Task: estimate the PBE0-D3(BJ) on r²SCAN+rVV10 geometries result for the reaction Si-O + HF → Si-F + H-O of one molecule with one Si-O bond in amorphous Si2N2O (at one 1.63 Å bond picked for a low transition state, with the attacked Si bonded to 3 O and 1 N, and the leaving O to 2 Si at an angle of 120° to the bond) (remark: not checked against measurements; a learned potential made the glass).
Answer: reactant complex energy with respect to the isolated molecule and the empty glass -0.48 eV

Task: estimate the PBE0-D3(BJ) on r²SCAN+rVV10 geometries result for the reaction Si-H + HBr → Si-Br + H2 of one molecule with one Si-H bond in hydrogenated amorphous silicon carbonitride (SiCN:H) with 39% H (modelled as Si36N22C28H54) (at one 1.49 Å bond picked for a low product, with the attacked Si bonded to 1 H and 3 N, and the leaving H to 1 Si) (remark: not checked against measurements; the glass is a bond-switching model).
Answer: reactant complex energy with respect to the isolated molecule and the empty glass 0.16 eV

Task: estimate the r²SCAN+rVV10 result for the reaction Si-N + H2O → Si-OH + H-N of one molecule with one Si-N bond in a-SiOCN containing 11 at.% H (Si₄₀O₄₀N₁₈C₁₀H₁₄ cell) (for a single 1.68 Å bond selected for its low transition-state energy, attacked Si coordinated by 3 O and 1 N, leaving N by 1 H and 2 Si at 118° and 125° to that bond) (remark: not checked against measurements; the glass is a bond-switching model).
Answer: reactant complex energy with respect to the isolated molecule and the empty glass -0.67 eV

Task: estimate the PBE0-D3(BJ) on r²SCAN+rVV10 geometries result for the reaction Si-O + H2 → Si-H + H-O of one molecule with one Si-O bond in methyl-terminated OSG (SiCOH) with Me/Si ≈ 0.67 (Si₂₇C₁₈O₄₅H₅₄ cell) (attack at the Si of one SiO4 unit, 1.61 Å bond taken as typical, leaving O shared by 2 Si with a bridging angle of 145°) (remark: not checked against measurements; the glass is a bond-switching model).
Answer: reactant complex energy with respect to the isolated molecule and the empty glass -0.12 eV

Task: estimate the PBE0-D3(BJ) on r²SCAN+rVV10 geometries result for the reaction Ca-O + H2O → Ca-OH + H-O of one molecule with one Ca-O bond in CaMgSi₂O₆ with an amorphous structure (at one 2.36 Å bond picked as typical, with the attacked Ca bonded to 6 O, and the leaving O to 1 Si, 1 Mg and 1 Ca at angles of 104° and 129° to the bond) (remark: not checked against measurements; a learned potential made the glass; other bonds change too; the search is unsure in glasses with a metal).
Answer: reactant complex energy with respect to the isolated molecule and the empty glass -0.97 eV

Q: What does rev-vdW-DF2 on r²SCAN+rVV10 geometries give for the reaction Si-O + H2 → Si-H + H-O of one molecule with one Si-O bond in Si₂₂C₂₂O₃₃H₆₆ supercell representing low-k OSG (SiCOH) with one terminal methyl per Si (one typical bond, r = 1.64 Å, θ(Si–O–Si) = 149°, nearest neighbors of attacked Si: 2 O and 2 C, of leaving O: 2 Si) (remark: not checked against measurements; the glass is a bond-switching model)?
A: The reactant complex energy with respect to the isolated molecule and the empty glass is 0.04 eV.

Task: estimate the PBE0-D3(BJ) on r²SCAN+rVV10 geometries result for the reaction Mg-O + H2O → Mg-OH + H-O of one molecule with one Mg-O bond in MgSiO₃ with an amorphous structure (at one 3.04 Å bond picked as typical, with the attacked Mg bonded to 5 O, and the leaving O to 2 Si at angles of 77° and 149° to the bond) (remark: not checked against measurements; a learned potential made the glass; other bonds change too; the search is unsure in glasses with a metal; counted from a lower form of the glass).
Answer: reactant complex energy with respect to the isolated molecule and the empty glass -0.86 eV

Task: estimate the r²SCAN on r²SCAN+rVV10 geometries result for the reaction Si-N + HF → Si-F + H-N of one molecule with one Si-N bond in Si₄O₅N₂ with an amorphous structure (single site selected for a low product, r(Si–N) = 1.84 Å, 3 O + 1 N on the attacked Si, 3 Si on the leaving N, angles to the bond 110°/142°) (remark: not checked against measurements; a learned potential made the glass).
Answer: reactant complex energy with respect to the isolated molecule and the empty glass 0.03 eV

Task: estimate the r²SCAN+rVV10 result for the reaction Hf-O + HCl → Hf-Cl + H-O of one molecule with one Hf-O bond in HfSiO₄ with an amorphous structure (attack at the Hf of one HfO6 unit, on a typical 2.11 Å bond whose leaving O is linked to 1 Si and 2 Hf at 92° and 135° to it) (remark: not checked against measurements; a learned potential made the glass; the search is unsure in glasses with a metal).
Answer: reactant complex energy with respect to the isolated molecule and the empty glass 0.95 eV

Q: What does r²SCAN+rVV10 give for the reaction Al-O + H2O → Al-OH + H-O of one molecule with one Al-O bond in Al₂O₃ with an amorphous structure (one bond chosen as representative, 1.95 Å long, coordination 5 O at the attacked Al and 3 Al at the leaving O, angles to the bond at that O 98° and 121°) (remark: not checked against measurements; a learned potential made the glass; other bonds change too; the search is unsure in glasses with a metal; includes a lasting rearrangement of the glass)?
A: The reactant complex energy with respect to the isolated molecule and the empty glass is -0.19 eV.

Q: What does r²SCAN on r²SCAN+rVV10 geometries give for the reaction Si-O + CH3OH → Si-OCH3 + H-O of one molecule with one Si-O bond in SiO₂ with an amorphous structure (attack at the Si of one SiO4 unit, 1.61 Å bond taken as typical, leaving O shared by 2 Si with a bridging angle of 158°) (remark: not checked against measurements; a learned potential made the glass)?
A: The reactant complex energy with respect to the isolated molecule and the empty glass is 0.02 eV.

Task: estimate the r²SCAN+rVV10 result for the reaction P=O + H2O → P(OH)-OH of one molecule with one P=O bond in BPSG (Si₂₈B₆P₄O₇₅ model, Si:B:P = 14:3:2) (at one representative 1.45 Å bond, attacked P with P–O bond lengths of 1.45, 1.56, 1.57 and 1.61 Å, double-bonded O bound to 1 P) (remark: not checked against measurements; the glass is a bond-switching model).
Answer: reactant complex energy with respect to the isolated molecule and the empty glass -0.70 eV